Calculated properties

| crystal | system | theory | remark | adsorption-induced change in the spin magnetic moment of the ferromagnetic slab [μB per molecule] |
|---|---|---|---|---|
| bare Ni(111) | ordered monolayer of the phosphonic acid C12H27O3P (R-PO(OH)2 → RPO3* + H2, R = dodecyl), 4.81 molecules per nm², 1 per cell | optB88-vdW on rev-vdW-DF2 geometries | not checked against measurements; uncertain by about 0.2 μB | 0.7 |